DFT results

Calculations on the germanium–hydrogen complex (Ge(Si)–H(i)) in diamond cubic silicon [No. 227] (charge 0, spin 1/2, about C3v symmetry, nucleus: H with 1 Si at 1.58 Å and 1 Ge at 1.71 Å, part of the defect, 1.71 Å from the atom with the most spin) with DD-PBE0 on HSE06 geometries (remark: this charge is never the stable one; probably depends on the cell's size) yield an isotropic ¹H hyperfine coupling a of -27.8 MHz, an axial ¹H hyperfine coupling b (A∥ = a + 2b) of 8.35 MHz and a net spin on the atom (in its Voronoi cell) of 0.055 electrons.
Calculations on a vacancy of O next to interstitial H in alpha-Al2O3 [R-3c] (charge 0, spin 1/2, about C1 symmetry, nucleus: H with 2 Al at 1.65 to 1.81 Å, part of the defect, 2.26 Å from the atom with the most spin) with PBEsol on HSE06 geometries (remark: this charge is never the stable one) yield an isotropic ¹H hyperfine coupling a of 63.4 MHz, an axial ¹H hyperfine coupling b (A∥ = a + 2b) of 18.5 MHz and a net spin on the atom (in its Voronoi cell) of 0.222 electrons.
With PBEsol on HSE06 geometries, we obtain for the fluorine–hydrogen complex (F(i)–H(i)) in monoclinic hafnium oxide [No. 14] (charge +1, spin 1/2, about C1 symmetry, nucleus: H with 1 O at 0.97 Å and 1 Hf at 2.41 Å, part of the defect, 4.39 Å from the atom with the most spin) an isotropic ¹H hyperfine coupling a of 0.29 MHz, an axial ¹H hyperfine coupling b (A∥ = a + 2b) of 0.78 MHz and a net spin on the atom (in its Voronoi cell) of 0.000 electrons.
With HSE06 hybrid DFT, we obtain for the titanium–hydrogen complex (Ti(Si)–H(i)) in beta-silicon nitride (charge -2, spin 1/2, about Cs symmetry, nucleus: H with 2 Si at 1.75 Å and 1 Ti at 1.78 Å, part of the defect, 1.78 Å from the atom with the most spin) an isotropic ¹H hyperfine coupling a of -15.7 MHz, an axial ¹H hyperfine coupling b (A∥ = a + 2b) of 11.1 MHz, a net spin on the atom (in its Voronoi cell) of 0.013 electrons and a net s spin on the atom (in its PAW sphere) of -0.004 electrons.
With r²SCAN on HSE06 geometries, we obtain for interstitial F next to interstitial H in monoclinic ZrO2 [P21/c] (charge -1, spin 1/2, about C1 symmetry, nucleus: H with 1 O at 0.97 Å and 1 Zr at 2.43 Å, part of the defect, 2.43 Å from the atom with the most spin) (remark: this charge is never the stable one) an isotropic ¹H hyperfine coupling a of 10.3 MHz, an axial ¹H hyperfine coupling b (A∥ = a + 2b) of 1.99 MHz and a net spin on the atom (in its Voronoi cell) of 0.012 electrons.
With DD-PBE0 on HSE06 geometries, we obtain for the vacancy–hydrogen complex (V(Ga)–H(i)) in ZB gallium arsenide (charge 0, spin 1, about Cs symmetry, nucleus: H with 1 As at 1.51 Å, part of the defect, 2.95 Å from the atom with the most spin) (remark: the ground state is unsure) an isotropic ¹H hyperfine coupling a of 1.24 MHz, an axial ¹H hyperfine coupling b (A∥ = a + 2b) of 0.62 MHz and a net spin on the atom (in its Voronoi cell) of 0.034 electrons.
Calculations on the vacancy–hydrogen complex (V(Si)–H(i)) in zinc-blende SiGe (an ordered alloy, charge 0, spin 1/2, about Cs symmetry, nucleus: H with 1 Ge at 1.54 Å, part of the defect, 2.82 Å from the atom with the most spin) with r²SCAN on HSE06 geometries yield an isotropic ¹H hyperfine coupling a of 1.14 MHz, an axial ¹H hyperfine coupling b (A∥ = a + 2b) of 2.86 MHz and a net spin on the atom (in its Voronoi cell) of 0.037 electrons.
With PBEsol on HSE06 geometries, we obtain for the boron–hydrogen complex (B(Si)–H(i)) in α-quartz silica (charge +1, spin 1/2, about C1 symmetry, nucleus: H with 1 O at 0.98 Å, part of the defect, 2.92 Å from the atom with the most spin) (remark: HSE06, which gave the structure, may spread the hole too far) an isotropic ¹H hyperfine coupling a of 0.12 MHz, an axial ¹H hyperfine coupling b (A∥ = a + 2b) of 1.94 MHz and a net spin on the atom (in its Voronoi cell) of -0.001 electrons.
With r²SCAN on HSE06 geometries, we obtain for Zn on In's site next to interstitial H in bixbyite In2O3 [Ia-3] (charge +1, spin 1/2, on the In site with 6 O at a mean 2.19 Å, about C1 symmetry, nucleus: H with 1 O at 0.98 Å, part of the defect, 5.14 Å from the atom with the most spin) an isotropic ¹H hyperfine coupling a of -0.10 MHz, an axial ¹H hyperfine coupling b (A∥ = a + 2b) of 0.49 MHz and a net spin on the atom (in its Voronoi cell) of 0.000 electrons.
Calculations on interstitial H next to interstitial H in rutile TiO2 [P42/mnm] (charge 0, spin 1, about C1 symmetry, nucleus: H with 1 O at 0.98 Å and 1 Ti at 2.38 Å, part of the defect, 4.92 Å from the atom with the most spin) with HSE06 hybrid DFT yield an isotropic ¹H hyperfine coupling a of -0.01 MHz, an axial ¹H hyperfine coupling b (A∥ = a + 2b) of 1.28 MHz and a net spin on the atom (in its Voronoi cell) of 0.001 electrons.
With r²SCAN on HSE06 geometries, we obtain for the vacancy–hydrogen complex (V(Mg)–H(i)) in rock-salt magnesium oxide (charge +1, spin 1, about Cs symmetry, nucleus: H with 1 O at 0.98 Å, part of the defect, 3.14 Å from the atom with the most spin) (remark: HSE06, which gave the structure, may spread the hole too far) an isotropic ¹H hyperfine coupling a of 0.09 MHz, an axial ¹H hyperfine coupling b (A∥ = a + 2b) of 1.36 MHz and a net spin on the atom (in its Voronoi cell) of -0.003 electrons.
Calculations on the fluorine–hydrogen complex (F(O)–H(i)) in HZO [No. 7] (polar orthorhombic phase, Hf and Zr in alternate (001) planes, charge -1, spin 1/2, on the O site with 1 Hf and 2 Zr at a mean 2.11 Å, about C1 symmetry, nucleus: H with 2 Zr at 2.04 to 2.16 Å, 1 Hf at 2.05 Å, 1 F at 2.10 Å and 3 O at 2.24 to 2.32 Å, part of the defect, 2.16 Å from the atom with the most spin) with PBEsol on HSE06 geometries (remark: this charge is never the stable one) yield an isotropic ¹H hyperfine coupling a of -16.2 MHz, an axial ¹H hyperfine coupling b (A∥ = a + 2b) of -4.45 MHz and a net spin on the atom (in its Voronoi cell) of 0.061 electrons.
With DD-PBE0 on HSE06 geometries, we obtain for the silicon–hydrogen complex (Si(C)–H(i)) in 4H-silicon carbide [No. 186] (4H polytype, charge 0, spin 1/2, on the hexagonal site of C, about Cs symmetry, nucleus: H with 2 Si at 1.66 to 1.84 Å, part of the defect and with the most spin) (remark: this charge is never the stable one) an isotropic ¹H hyperfine coupling a of 471 MHz, an axial ¹H hyperfine coupling b (A∥ = a + 2b) of 2.96 MHz and a net spin on the atom (in its Voronoi cell) of 0.247 electrons.
Calculations on the phosphorus–hydrogen complex (P(Si)–H(i)) in disilicon dinitride oxide [No. 36] (charge +1, spin 1/2, about C1 symmetry, nucleus: H with 2 O at 2.40 to 2.44 Å and 2 N at 2.52 to 2.54 Å, part of the defect and with the most spin) with PBEsol on HSE06 geometries (remark: this charge is never the stable one) yield an isotropic ¹H hyperfine coupling a of 1319 MHz, an axial ¹H hyperfine coupling b (A∥ = a + 2b) of 0.76 MHz and a net spin on the atom (in its Voronoi cell) of 0.825 electrons.
With PBEsol on HSE06 geometries, we obtain for a vacancy of Ga next to interstitial H in wurtzite GaN [P63mc] (charge +1, spin 3/2, about Cs symmetry, nucleus: H with 1 N at 1.02 Å, part of the defect, 2.7 Å from the atom with the most spin) (remark: a state with opposed spins is lower; the ground state is unsure) an isotropic ¹H hyperfine coupling a of 1.02 MHz, an axial ¹H hyperfine coupling b (A∥ = a + 2b) of 1.04 MHz and a net spin on the atom (in its Voronoi cell) of 0.024 electrons.
Calculations on the hydrogen–oxygen complex (H(i)–O(i)) in IGZO [No. 10] (Ga and Zn ordered in rows, charge 0, spin 1/2, about C1 symmetry, nucleus: H with 1 O at 0.97 Å, part of the defect, 2.7 Å from the atom with the most spin) with HSE06 hybrid DFT (remark: this charge is never the stable one) yield an isotropic ¹H hyperfine coupling a of -9.39 MHz, an axial ¹H hyperfine coupling b (A∥ = a + 2b) of 7.84 MHz, a net spin on the atom (in its Voronoi cell) of 0.003 electrons, a net s spin on the atom (in its PAW sphere) of -0.002 electrons and a net p spin on the atom (in its PAW sphere) of 0.001 electrons.
With r²SCAN on HSE06 geometries, we obtain for the hydrogen–nitrogen complex (H(i)–N(i)) in wurtzite aluminum nitride (charge +1, spin 1/2, about C1 symmetry, nucleus: H with 1 N at 1.03 Å, part of the defect, 1.92 Å from the atom with the most spin) an isotropic ¹H hyperfine coupling a of -16.4 MHz, an axial ¹H hyperfine coupling b (A∥ = a + 2b) of 8.92 MHz and a net spin on the atom (in its Voronoi cell) of 0.011 electrons.
With PBEsol on HSE06 geometries, we obtain for the vacancy–hydrogen complex (V(Sr)–H(i)) in antiferrodistortive strontium titanate (charge 0, spin 1/2, about C1 symmetry, nucleus: H with 1 O at 0.97 Å, part of the defect, 3.6 Å from the atom with the most spin) (remark: this charge is never the stable one; some of the distortion may be the host's own) an isotropic ¹H hyperfine coupling a of -0.01 MHz, an axial ¹H hyperfine coupling b (A∥ = a + 2b) of 0.94 MHz and a net spin on the atom (in its Voronoi cell) of 0.000 electrons.
Calculations on the vacancy–hydrogen complex (V(Ga)–H(i)) in β-gallium oxide [No. 12] (charge -1, spin 1/2, on the Ga site with 4 O at a mean 1.84 Å, about Cs symmetry, nucleus: H with 1 O at 0.97 Å, part of the defect, 6.45 Å from the atom with the most spin) with DD-PBE0 on HSE06 geometries yield an isotropic ¹H hyperfine coupling a of 0.00 MHz, an axial ¹H hyperfine coupling b (A∥ = a + 2b) of 0.32 MHz and a net spin on the atom (in its Voronoi cell) of 0.000 electrons.